When the (100) face of PdAgF₄ (space group C2/m, monoclinic) (film thickness 10.7 Å) is calculated with hybrid DFT (HSE06), the computed bandgap energy is 0.00 eV.
We ran MACE-MPA-0 (machine-learned potential) on ScCo2ZnGe2 (space group P-3m1) and found that its bulk modulus is 112 GPa.
We ran r2SCAN+SOC on a Cd-on-In substitution (Cd_In) (site 4 of 5) in Ag₉In₅ (space group P3m1, trigonal) (dopant: Cd, 20%) and found that its average DOS within approximately ±0.4 eV of the Fermi level is 0.302 states/eV per atom.
We ran PET-MAD-S 1.6 (machine-learned potential) on PbCd₃SeS₃ (space group Cm, monoclinic) and found that its VRH shear modulus G is 14.03 GPa, its E_Hill is 37.30 GPa, its max. Γ phonon freq. (computed cell) is 316.2 cm^-1, its alloy formation enthalpy from the Cm parent compounds PbCd₃S₄ and PbCd₃Se₄ is 0.251 meV/atom, its Poisson's ratio (Voigt–Reuss–Hill average) is 0.329 and its polycrystalline P-wave velocity is 3.148 km s⁻¹.
We ran DFT (r2SCAN) on a neutral S interstitial in Hg3Zn5SSe7 (space group Pm) (32-atom cell, from the pure elements) and found that its ΔEf is 1.52 eV.
When MoRh₂Al (space group P4/mmm, tetragonal) is calculated with MACE-MPA-0 (machine-learned potential), the ΔEf is -0.61 eV/atom.
When the (110) face of Sc₈RuCu₂ (space group C2/m, monoclinic) (film thickness 13.4 Å) is calculated with r2SCAN+SOC, the E_surf is 1.58 J m⁻².
When a F-on-O substitution (F_O) (3-fold site) in Sr₂ScZrO₆ (space group C2/m, monoclinic) (substitution level 1/18) is calculated with DFT (r2SCAN), the average DOS within approximately ±0.4 eV of the Fermi level is 0.714 states/eV per atom.
We ran DFT (r2SCAN) on the (001) face of Nb₅In₂ (space group C2/m, monoclinic) (film thickness 14.7 Å) and found that its computed bandgap energy is 0.00 eV.
We ran PET-OMat-S (machine-learned potential) on the (010) face of AuNi₃Sn₃ (space group Cm, monoclinic) (film thickness 10.0 Å) and found that its E_surf is 1.08 J m⁻².
We ran DFT (r2SCAN) on Al₄Co₄Ni₄Cu₃Ag (space group Immm, orthorhombic) and found that its average DOS within approximately ±0.4 eV of the Fermi level is 0.631 states/eV per atom, its near-EF spin polarization is -49.13 % and its largest atomic spin magnetic moment is 1.199 Bohr magnetons.
We ran DFT (PBEsol) on Pt₃Te₂ (space group R32, rhombohedral) and found that its computed bandgap energy is 0.00 eV.
When the (112̄0) face of CsLi₂BiBr₆ (space group R3̄, rhombohedral) (film thickness 6.9 Å) is calculated with r2SCAN+rVV10, the computed direct gap Eg,dir is 3.298 eV.
We ran DFT (PBEsol) on a Cd-on-Al substitution (Cd_Al) in CaAl₂B₂O₇ (space group R32, rhombohedral) (substitution level 1/8) and found that its net spin magnetisation per cell is 1 Bohr magnetons and its largest atomic spin magnetic moment is 0.343 Bohr magnetons.
We ran HSEsol on Ba2MgBi2 (space group Cmc21) and found that its computed bandgap energy is 0.87 eV.
We ran DFT (r2SCAN) on BaPtAuBiSb (space group P2₁/m, monoclinic) and found that its a-axis length is 4.950 Å, its b is 4.900 Å, its unit cell dimension c is 10.91 Å, its ρ is 10.80 g/cc, its average nearest-neighbour interatomic distance is 2.911 Å and its lattice angle β of the conventional cell is 91.51 deg.
When a neutral La-site vacancy (V_La) in La₂RhPtP₂ (space group P3m1, trigonal) (54-atom simulation cell) is calculated with mBEEF, the average DOS within approximately ±0.4 eV of the Fermi level is 0.437 states/eV per atom.
When TiTa₂Se₄ (space group C2/m, monoclinic) is calculated with PET-OMat-S (machine-learned potential), the ΔEf is -0.87 eV/atom.
When the (100) face of Sr₂Zn₃As₂O₂ (space group I4/mmm, tetragonal) (film thickness 6.1 Å) is calculated with DFT (r2SCAN), the ionisation energy is 3.94 eV.
We ran DFT-LDA on a (100) slab of YNiSiN (around 7 Å in thickness, indices relative to the ordered structure's axes, outermost Ni exchanged for Fe) and found that its net magnetization is 0.18 μB/atom.
When S substituting for Cl in K3YCl6 (space group R-3) (1 in 24) is calculated with DFT (PBEsol), the net spin magnetisation per cell is 1 Bohr magnetons and the largest atomic spin magnetic moment is 0.690 Bohr magnetons.
When a neutral N vacancy (site 2 of 6) in ScGa2Al3N6 (space group P3m1) (36-atom cell, from the pure elements) is calculated with SevenNet-l3i5 (machine-learned potential), the ΔEf is 4.31 eV.
When the (100) surface of Sr2CeO4 (space group Pbam) (9.1 Å film) is calculated with sX-LDA, the electron affinity (EA) is 2.99 eV.
We ran DFT-LDA on CsNa5Bi2 (space group P3m1) and found that its computed bandgap energy is 0.00 eV.
We ran rev-vdW-DF2 on a 2D sheet of InGaSSe (space group Cm, monoclinic) (2-layer stack) and found that its reciprocal of the direction-averaged inverse hole effective mass is 2.462 m_e.
We ran DFT (r2SCAN) on the (100) face of PtZn₃ (space group I4/mmm, tetragonal) (film thickness 9.5 Å) and found that its electron work function is 4.54 eV.
When Si substituting for In in InGaF6 (space group R-3) (1 in 4) is calculated with DFT (r2SCAN) (remark: doubtful), the net spin magnetisation per cell is 0.381 Bohr magnetons and the largest atomic spin magnetic moment is 0.020 Bohr magnetons.
When Rh5Pt (space group P4/mmm) is calculated with DFT (r2SCAN), the average DOS within approximately ±0.2 eV of the Fermi level is 1.357 states/eV per atom.
We ran hybrid DFT (HSE06) on a neutral Te-site vacancy (V_Te) (site 2 of 3) in Cd₄SeTe₃ (space group Pc, monoclinic) (32-atom simulation cell) and found that its computed maximum gap around the Fermi energy is 1.504 eV and its computed HOMO-LUMO energy gap ΔEHL is 1.504 eV.
We ran PET-OMAD-S (machine-learned potential) on a neutral La-site vacancy (V_La) (next to 3 As and 3 Te) in La₄AsTe₃ (space group R3̄m, rhombohedral) (32-atom cell, chemical potentials of the pure elements) and found that its ΔEf is 2.64 eV.
When the (101̄0) face of Sr₂Mg₆Sn₃ (space group P6̄2m, hexagonal) (film thickness 14.9 Å) is calculated with DFT (r2SCAN), the average DOS within approximately ±0.2 eV of the Fermi level is 0.281 states/eV per atom.
When the (110) face of Ti₃Pt₅ (space group P4/mmm, tetragonal) (film thickness 4.7 Å) is calculated with hybrid DFT (HSE06), the average DOS within approximately ±0.2 eV of the Fermi level is 0.441 states/eV per atom.